First-principles data

Crystal & Space group & Theory & Magnetic moment per atom [μ_B/atom] \\
\hline
Hf3CdB4 & P-6m2 & r2SCAN & 0.0 \\